Simulation summary

Crystal & Symmetry & Case & Theory & Result \\
\hline
TiZrTa$_{2}$N$_{4}$ & P3m1, no. 156 & - & SCAN & average DOS within approximately ±0.2 eV of the Fermi level 0.335 states/eV per atom \\
Au$_{4}$AgCa$_{2}$Sb$_{3}$ & P-4m2, no. 115 & - & HSE06 hybrid DFT & average DOS within approximately ±0.2 eV of the Fermi level 0.239 states/eV per atom \\
MoSn$_{2}$SiO$_{6}$ & R3, no. 146 & - & optB86b-vdW & average DOS within approximately ±0.2 eV of the Fermi level 0.453 states/eV per atom; spin polarization around the Fermi energy 100 %; largest single-site spin moment (m$_{max}$) 1.590 μB \\
Zn$_{2}$GaZr & I4/mmm, no. 139 & on the lattice of ZrGaAl2 & HSE06 hybrid DFT & average DOS within approximately ±0.2 eV of the Fermi level 0.641 states/eV per atom; mean magnitude of the group velocity on the Fermi surface 5.230 10⁵ m/s \\